Nd3Ni2B2N3 in I4/mmm
functional: r²SCAN
shear modulus: 93 GPa
Young's modulus: 235 GPa